r²SCAN run on MgSn3O4 in Pmm2 finished: mean electron mass = 0.41 electron masses
GGA-PBEsol run on TaCeSbO in P4/nmm finished: elastic constant C13 = 72.04 GPa, elastic constant C33 = 121.4 GPa, elastic constant C44 = 79.91 GPa, largest spin moment on one atom = 0.570 μB, Poisson's ratio (Hill average) = 0.273, longitudinal speed of sound in a polycrystal = 4.294 km/s